First-principles data

- trigonal Ce2AgO2S2 (space group P-3m1, No. 164): DFT-r2SCAN nearest neighbours (Ce–O) 2.32 Å, nearest neighbours (Ag–S) 2.34 Å
- hexagonal TiTaB4 (space group P6/mmm, No. 191): DFT-r2SCAN nearest neighbours (B–B) 1.77 Å, nearest neighbours (Ti–B) 2.37 Å, nearest neighbours (Ta–B) 2.43 Å
- tetragonal Ba2BiHfO6 (space group I4/m, No. 87): DFT-r2SCAN nearest neighbours (Hf–O) 2.08 Å, nearest neighbours (Bi–O) 2.23 Å, nearest neighbours (Ba–O) 2.81 Å
- tetragonal Zr6Fe16Si7 (space group I4/mmm, No. 139): DFT-r2SCAN nearest neighbours (Fe–Si) 2.38 Å, nearest neighbours (Zr–Fe) 2.84 Å
- tetragonal Li2SrSiS4 (space group I-42m, No. 121): DFT-r2SCAN nearest neighbours (Si–S) 2.13 Å, nearest neighbours (Li–S) 2.47 Å, nearest neighbours (Sr–S) 3.09 Å
- orthorhombic Hf3Nb2B6 (space group Cmmm, No. 65): DFT-r2SCAN nearest neighbours (B–B) 1.83 Å, nearest neighbours (Nb–B) 2.45 Å, nearest neighbours (Hf–B) 2.47 Å
- monoclinic dysprosium iodate (space group P2_1/c, No. 14): DFT-r2SCAN nearest neighbours (I–O) 1.79 Å, nearest neighbours (Dy–O) 2.24 Å
- Y2RhSn2 (space group C2/m): DFT-r2SCAN nearest neighbours (Rh–Sn) 2.64 Å, nearest neighbours (Y–Rh) 3.05 Å
- orthorhombic SrLaRh2In4 (space group Amm2, No. 38): DFT-r2SCAN nearest neighbours (La–Rh) 2.70 Å, nearest neighbours (Rh–In) 2.77 Å, nearest neighbours (Sr–Rh) 2.88 Å
- MgCoSi2O6 (space group Pbca): r2SCAN+U nearest neighbours (Si–O) 1.60 Å, nearest neighbours (Co–O) 2.00 Å, nearest neighbours (Mg–O) 2.03 Å
- trigonal sodium bismuthide (space group P-3c1, No. 165): r2SCAN+rVV10 nearest neighbours (Na–Bi) 3.13 Å
- tetragonal TaNbS (space group P4/nmm, No. 129): DFT-r2SCAN nearest neighbours (Nb–S) 2.53 Å, nearest neighbours (Ta–S) 2.67 Å
- NaCrAs2O7 (space group C2): r2SCAN+U nearest neighbours (As–O) 1.66 Å, nearest neighbours (Cr–O) 1.98 Å, nearest neighbours (Na–O) 2.20 Å
- cubic PtSi64 (space group P-43m, No. 215): DFT-r2SCAN nearest neighbours (Si–Si) 2.33 Å, nearest neighbours (Pt–Si) 2.47 Å
- YPt6In (space group P4/mmm): DFT-r2SCAN nearest neighbours (Pt–In) 2.83 Å, nearest neighbours (Pt–Pt) 2.83 Å, nearest neighbours (Y–Pt) 2.88 Å
- Pb2AsI (space group R-3m): r2SCAN+rVV10 nearest neighbours (Pb–As) 2.97 Å, nearest neighbours (Pb–I) 3.46 Å
- tetragonal Y2TiGe2 (space group P4/mbm, No. 127): DFT-r2SCAN nearest neighbours (Ge–Ge) 2.56 Å, nearest neighbours (Ti–Ge) 2.83 Å, nearest neighbours (Y–Ge) 2.91 Å
- ZrMnPt2 (space group I4/mmm): DFT-r2SCAN nearest neighbours (Mn–Pt) 2.83 Å, nearest neighbours (Zr–Pt) 2.83 Å
- tetragonal TiPd9Al2 (space group P4/mmm, No. 123): DFT-r2SCAN nearest neighbours (Pd–Al) 2.70 Å, nearest neighbours (Pd–Pd) 2.74 Å, nearest neighbours (Ti–Pd) 2.74 Å
- Na2BiScS4 (space group P2/m): DFT-r2SCAN nearest neighbours (Sc–S) 2.63 Å, nearest neighbours (Bi–S) 2.79 Å, nearest neighbours (Na–S) 2.83 Å
- Eu2Sc2Sn2O (space group I4/mmm): DFT-r2SCAN nearest neighbours (Sc–O) 2.26 Å, nearest neighbours (Eu–O) 2.77 Å, nearest neighbours (Sc–Sn) 3.07 Å
- monoclinic C16H12N6Pd (space group P2_1/c, No. 14): r2SCAN+rVV10 nearest neighbours (C–H) 1.08 Å, nearest neighbours (N–N) 1.33 Å, nearest neighbours (C–N) 1.34 Å, nearest neighbours (Pd–N) 2.01 Å
- hexagonal CaLaPd2Pt6B2 (space group P6/mmm, No. 191): DFT-r2SCAN nearest neighbours (Pt–B) 2.20 Å, nearest neighbours (Pd–Pt) 2.78 Å, nearest neighbours (La–Pt) 3.14 Å, nearest neighbours (Ca–Pd) 3.17 Å
- GaCrGeO6 (space group P42nm): r2SCAN+U nearest neighbours (Cr–O) 1.86 Å, nearest neighbours (Ge–O) 1.88 Å, nearest neighbours (Ga–O) 1.95 Å